First-principles data

RPBE run on In2NSb (11-20) surface (No. 160), d_slab = 5.8 Å (remark: doubtful) finished: WF = 4.19 eV
PBE run on Ti4InC2Sb (P-6m2), (11-20) surface, 4.8 Å film finished: WF = 3.96 eV
PBEsol run on TaNb2C3 (001) surface (No. 139), d_slab = 13.5 Å finished: WF = 3.72 eV
PBE run on HfTa2C3 (001) surface (No. 71), d_slab = 14.4 Å finished: WF = 4.19 eV
PBE run on B1 vanadium carbide (001) surface, d_slab = 12.5 Å finished: WF = 4.24 eV; vs experiment: VC (Fm-3m): work function = 3.85 eV (298 K)
r2SCAN+D3(BJ) run on In2GaSeS3 (No. 156), two-dimensional (2D) nanosheet, layer number N = 1 (remark: doubtful) finished: WF = 4.27 eV
LDA run on rock-salt HfN (Fm-3m), (001) surface, 6.8 Å film finished: WF = 2.63 eV; vs experiment: HfN (Fm-3m): work function = 3.7 eV
PBEsol run on Pt2GeSi, (010) film, about 12 Å thick (on the ordered crystal's own axes), with Pd for the outermost Ge finished: WF = 4.89 eV
optB88-vdW run on Pb6SeS5 (010) surface (No. 12), d_slab = 6.4 Å finished: WF = 4.33 eV
PBE run on TiVC2 (10-10) surface (No. 166), d_slab = 3.5 Å finished: WF = 3.79 eV
PBEsol run on copper (Cu), (110)-oriented slab, thickness ≈ 8 Å, Au substituted for the outermost Cu finished: WF = 5.06 eV
PBEsol run on W3Mo2Si10 (100) surface (No. 12), d_slab = 8.3 Å finished: WF = 4.55 eV
PBEsol run on IrCuAl2 (P4/mmm), (110) surface, 10.5 Å film finished: WF = 4.88 eV
optB86b-vdW run on iron(II) sulfide (FeS) (No. 62), (001) facet, d_slab = 5.6 Å (remark: doubtful) finished: WF = 5.50 eV
revPBE run on orthorhombic palladium monosilicide (010) surface, d_slab = 6.9 Å finished: WF = 4.46 eV
PBE run on ZrAl3, (100) film, about 8 Å thick, with Ir for the outermost Al finished: WF = 4.15 eV
PBEsol run on yttrium nickel borocarbide (YNi2B2C) (No. 139), (100) facet, d_slab = 5.3 Å finished: WF = 4.15 eV
vdW-DF run on Fe3Co2Ni (110) surface (No. 123), d_slab = 8.0 Å finished: WF = 4.59 eV
LDA run on V3B2 (P4/mbm), (100) surface, 8.5 Å film finished: WF = 4.48 eV
LDA run on RuCoAl2 (P4/mmm), (110) surface, 6.2 Å film finished: WF = 5.05 eV
PBE run on Co2HfSi2 (100) surface (No. 139), d_slab = 3.7 Å finished: WF = 4.66 eV
r2SCAN run on Ta3MoCo2 (110) surface (No. 42), d_slab = 4.2 Å finished: WF = 4.14 eV
PBEsol run on CoPd (11-20) surface (No. 187), d_slab = 8.0 Å finished: WF = 4.72 eV
r2SCAN run on rocksalt tantalum carbide (110) surface, d_slab = 14.1 Å finished: WF = 3.98 eV; vs experiment: TaC (Fm-3m): work function = 3.8 eV